DFT results

Formula & Space group & Method & Minimum optical phonon frequency ω_min at the Γ point (imaginary modes negative) [cm^-1] \\
\hline
C12H4I4O2S4 & P-1 & r2SCAN+D3(BJ) & 35.01 \\
CaMgSi2P4 & I-4 & PET-MAD-S 1.6+D3(BJ) (machine-learned potential) & 99.00 \\
Au2NiSn & P4/nmm & BEEF-vdW & 25.53 \\
AlIrNiGa & F-43m & PET-OMat-S (machine-learned potential) & 128.2 \\